First-principles data

Within PET-OMat-S (machine-learned potential), Ni₂MnScP₂(010) in Pmc2₁, #26 (d_slab = 13.7 Å) is found to have a surface energy of 1.57 J/m². Within GGA-PBE, a (112̄0) slab of tantalum carbide (TaC) in P6₃/mmc, #194 (d_slab = 3.7 Å) is found to have a surface energy of 2.23 J/m². When TaC (phase not stated) is measured, the mean surface energy is 1.29 J/m² (1373 K). ordered Sn₀.₅Ge₀.₅O₂(100) in Cmmm, #65 (d_slab = 12.9 Å) was studied in PET-MAD-S 1.6+D3(BJ) (machine-learned potential), where its surface energy equals 1.49 J/m². Within PET-MAD-S 1.6 (machine-learned potential), NbTiSi₄(110) in F222, #22 (d_slab = 4.1 Å) is found to have a surface energy of 2.26 J/m². CuSr₂O₄(001) in I4/mmm, #139 (d_slab = 18.3 Å) was studied in GGA-PBEsol, where its surface energy equals 0.58 J/m². Within PW91, B2 ruthenium monosilicide(110) (d_slab = 4.2 Å) (remark: doubtful: it includes the strain energy of another functional's geometry) is found to have a surface energy of 1.83 J/m². Within PET-OMat-S+D3(BJ) (machine-learned potential), α-PbO2-type titanium dioxide(001) (d_slab = 7.3 Å) is found to have a surface energy of 1.52 J/m². When TiO2 (rutile, P42/mnm) is measured, the mean surface energy is 2.2 J/m² (surface enthalpy). Within EAM (force field), dhcp cobalt(0001) (d_slab = 6.1 Å) is found to have a surface energy of 2.40 J/m². When Co (Fm-3m) is measured, the mean surface energy is 1.95 J/m² (solid at melting point). The (100) surface of Cs2PdI6 in I4/mmm (18.5 Å film) was studied in GGA-PBE, where its surface energy equals 0.09 J/m². The (100) surface of CsRbGa2S4 in C2 (7.1 Å film) was studied in SevenNet-0+D3(BJ) (machine-learned potential), where its surface energy equals 0.24 J/m². The (11-20) surface of Y2ScAlO6 in P-6m2 (7.0 Å film) was studied in r²SCAN (remark: doubtful: it includes the strain energy of another functional's geometry), where its surface energy equals 1.18 J/m². Within SevenNet-0 (machine-learned potential), a (101̄0) slab of magnesium sulfide (MgS) in P6₃mc, #186 (d_slab = 10.4 Å) is found to have a surface energy of 0.67 J/m². Within PBE+D3(BJ), α-cristobalite silica(001) in P4₃2₁2, #96 (d_slab = 7.0 Å) (remark: doubtful: it includes the strain energy of another functional's geometry) is found to have a surface energy of 2.06 J/m². In experiments on SiO2 (phase not stated), the mean surface energy is 0.287 J/m² (surface free energy in vacuo). Within GGA-PBEsol, a (100) slab of titanium orthosilicate (TiSiO₄) in Cmmm, #65 (d_slab = 12.6 Å) (remark: doubtful: it includes the strain energy of another functional's geometry) is found to have a surface energy of 0.81 J/m². Within PET-OMat-S (machine-learned potential), cubic strontium fluoride(111) in Fm3̄m, #225 (d_slab = 10.1 Å) is found to have a surface energy of 0.36 J/m². Experimentally, it has a surface energy of 0.42 J/m² (single crystal, (111) face, cleavage). AlGaSe₃(010) in Cm, #8 (d_slab = 7.6 Å) was studied in PET-MAD-S 1.6+D3(BJ) (machine-learned potential), where its surface energy equals 0.43 J/m².